Be2CuGaSe4 [I-42m] | PET-OMAD-S (machine-learned potential) | C44: 52.91 GPa | Poisson's ratio from the Hill-averaged bulk and shear moduli: 0.271 | polycrystalline longitudinal sound velocity: 4.940 km s⁻¹ | polycrystalline transverse sound velocity: 2.771 km s⁻¹ | Debye temperature Θ_D from the average sound velocity: 343.6 K
cubic ZnS, zinc-site silicon (Si_Zn), site fraction 1/16 | r2SCAN | cell parameter a: 5.425 Å | ⟨d_NN⟩ (dopant site, 4-fold coordination): 2.533 Å | change in cell volume per atom: 2.020 %
Al2VO5 (001) surface [Cmcm], 9.6 Å thick film | r2SCAN | electron affinity χ: 4.5 eV
PdAuSb2 (10-10) surface [P-3m1], 14.7 Å thick film | r2SCAN | work function: 4.6 eV